r²SCAN predicts that samarium oxide [P63, no. 173] (remark: 4f levels left out) has a calculated lowest direct bandgap of 2.97 eV. As measured, Sm2O3 (cubic, Ia-3) has a band gap of 5.0 eV. r²SCAN predicts that Ti5BiSb4 [P-3m1, no. 164] has a V/N of 22 Å³/atom. r²SCAN predicts that YNb2Ir3 [P4/mmm] has a V/N of 17 Å³/atom. r²SCAN gives BaHB2O4(OH) [P1, no. 1] a formation enthalpy of -2.3 eV/atom. GGA-PBE gives TmNi4B [P6/mmm, no. 191] a shear modulus G of 79 GPa and a Young modulus of 205 GPa. r2SCAN+U gives LiCr2F6 [Cccm] a formation enthalpy of -2.9 eV/atom. HSE gives Lu2I2BrCl3 [C2, no. 5] a calculated energy gap of 4.5 eV. r²SCAN gives BaSrMn3As4 [Amm2] a density of 5.38 g/cm³, a decomposition energy (negative if stable) of 14 meV atom⁻¹ and an energy of cohesion of 3.74 eV/atom.